We ran HSE06 on the (Si_{Hf} + In_{Hf}) complex in baddeleyite-type hafnium(IV) oxide (charge 0, spin 1/2, about C1 symmetry, nucleus: Hf with 7 O at 2.03 to 2.25 Å, 2.22 Å from the atom with the most spin) (remark: a lower, rearranged state exists; the isotropic part lacks core polarization) and found that its isotropic ¹⁷⁷Hf hyperfine coupling a is -21.9 MHz and its axial ¹⁷⁷Hf hyperfine coupling b (A∥ = a + 2b) is 0.68 MHz.
When Cr on Hf's site in HfZrO4 [Pc] (polar orthorhombic phase, Hf and Zr in alternate (001) planes, charge 0, spin 1, about C1 symmetry, nucleus: Hf with 7 O at 2.03 to 2.40 Å, 3.48 Å from the atom with the most spin) is calculated with DD-PBE0 on HSE06 geometries (remark: hardly checked against measurements for such a metal; the isotropic part lacks core polarization), the isotropic ¹⁷⁷Hf hyperfine coupling a is 1.52 MHz and the axial ¹⁷⁷Hf hyperfine coupling b (A∥ = a + 2b) is 0.15 MHz.